AgCuAu (I4mm)
functional: MS2
remark: doubtful
mean Fermi velocity: 10.54 10⁵ m/s

BVCSi (R3m), on the lattice of BVCGe
functional: PBE+D3(BJ)
mean Fermi velocity: 2.072 10⁵ m/s

α-titanium (P6_3/mmc), [1-100] axis strained uniaxially by +0.5%
functional: DFT (LDA)
remark: doubtful
mean Fermi velocity: 2.541 10⁵ m/s

L12 Pt3Pd
functional: DFT-PBE
remark: doubtful
mean Fermi velocity: 2.760 10⁵ m/s